crystal  space group  case  functional  result
4H-silicon carbide  P63mc  Si_C-Al_Si associate, 4H polytype, charge 0, spin 1/2, on the quasi-cubic site of C and the quasi-cubic site of Si, about C3v symmetry, nucleus: C with 3 Si at 1.85 to 1.87 Å and 1 Al at 1.93 Å, 3.14 Å from the atom with the most spin, mean of 3 alike  HSE06  ¹³C Fermi contact term a 22.7 MHz; ¹³C anisotropic hyperfine parameter b (A∥ = a + 2b) 6.08 MHz; N↑ − N↓ in the atom's Voronoi cell 0.060 electrons; integrated s spin density inside the atomic PAW sphere 0.004 electrons; p-orbital spin population in the atom's PAW sphere 0.032 electrons
diamond (carbon)  -  substitutional vanadium dopant, charge -1, spin 1, about Td symmetry, nucleus: C with 4 C at 1.54 Å, 3.56 Å from the atom with the most spin, mean of 6 alike  DD-PBE0 on HSE06 geometries  ¹³C Fermi contact term a -0.01 MHz; ¹³C anisotropic hyperfine parameter b (A∥ = a + 2b) 0.46 MHz; N↑ − N↓ in the atom's Voronoi cell 0.000 electrons